First-principles data

formula  symmetry  functional  calculated least direct gap with spin-orbit coupling [eV]
monoclinic In$_4$HgI$_2$Cl$_2$  C2/m, monoclinic  r²SCAN+rVV10  0.64
monoclinic LiGeSbO$_5$  C2/c, monoclinic  r²SCAN  3.27
rhombohedral HfBi$_2$SrO$_6$  R3, rhombohedral  r²SCAN  2.86
monoclinic Al$_2$S$_2$IBr  Cm, monoclinic  r²SCAN+rVV10  2.21
monoclinic Rb$_4$Sb$_2$S$_5$  Cm, monoclinic  r²SCAN+rVV10  2.51
CsTlCl4  P21/c  r²SCAN+rVV10  2.91
orthorhombic Sn$_2$Pt$_2$TaLa  Pmn2$_1$, orthorhombic  r²SCAN  0.88
tetragonal Zn$_2$RaAs$_2$  I4/mmm, tetragonal  r²SCAN  0.52